[HSE06] Cu1 In5 Y1 (P4/mmm, No. 123), neutral Y self-interstitial, vs. pure elements, 28 atoms/cell (remark: doubtful: it includes the strain energy of another functional's geometry): formation enthalpy = -0.7 eV
[TASK] MgPbBr4 (P2/m): direction-averaged hole mass m_h (harmonic mean) = 1.009 m₀
[MS-B86bl] B2 Ru3 Tb1 (P6/mmm, No. 191), O on the B site, 16.7% O doping: density of states within about 0.4 eV of the Fermi energy = 0.786 states/eV per atom, DOS spin polarization near E_F = -24.85 %, net spin magnetisation per cell = 17.83 μ_B, maximum local spin moment = 5.843 μ_B
[HISS] Fe3Al2 (Fdd2), (100) surface, 8.6 Å film (remark: doubtful: the cells may differ in a second way, such as a distortion that only some of them made, so their differences needn't come from the stated change): total magnetic moment per atom = 1.6 μ_B/atom
[MACE-MPA-0 (machine-learned potential)] Co2 Hf3 Si4 (C2/m, No. 12): frequency of the lowest Γ-point optical mode (negative values denote imaginary frequencies) = 81.23 cm-1
[BEEF-vdW] Cu2 Mg1 Sn1 Te4 (P-42m, No. 111), neutral Te-on-Sn antisite defect, vs. pure elements, 32 atoms/cell (remark: doubtful: it includes the strain energy of another functional's geometry): formation enthalpy = 1.4 eV
[r2SCAN] Au3 Co2 Ti3 (P-62m, No. 189), Cu on the Au site, 1/9 substitution: lattice parameter a = 6.809 Å, c = 2.929 Å, average distance from the dopant site to its 12 nearest neighbors = 2.778 Å, atomic volume change ΔΩ/Ω_0 = -1.278 %
[HSE06] Sc5CuZn4 (P4/mmm) (remark: doubtful: it includes the strain energy of another functional's geometry): formation enthalpy = -0.4 eV per atom
[HSE06] O3 Ti1 Tl2(100) (Pnma, No. 62), d_slab = 6.3 Å (remark: doubtful: the cells may differ in a second way, such as a distortion that only some of them made, so their differences needn't come from the stated change): theoretical min. direct gap = 4.068 eV
[r2SCAN] Co2 Ga3 Mn1(110) (P4/mmm, No. 123), d_slab = 3.9 Å: total magnetic moment per atom = 1.2 μ_B/atom
[r2SCAN] Ta2 W3 (P4/mmm, No. 123): V/N = 17 Å³/atom
[PBEsol] Al3 Co1 Rh2 (P4/mmm, No. 123): density of states within about 0.2 eV of the Fermi energy = 0.300 states/eV per atom, DOS spin polarization near E_F = 15.68 %, G_Hill = 115.2 GPa, VRH-averaged elastic modulus E = 291.1 GPa, elastic stiffness c11 = 329.4 GPa, elastic stiffness c12 = 145.4 GPa